According to r²SCAN molecular dynamics, one impact of a neutral 50 eV Ar atom on F/SiO2(101) (α-cristobalite, F coverage 4.9 nm⁻²) (incident along the normal, on a line that passes 0.67 Å from F 0.9 Å above the top and 1.21 Å from Si 0.6 Å below the top, slab at 0 K) (remark: not checked against measurements; one trajectory, not a mean) has a number of lost slab bonds between the atoms that remain, after relaxing of 1 and a count of newly formed bonds among the remaining slab atoms after relaxation of 1.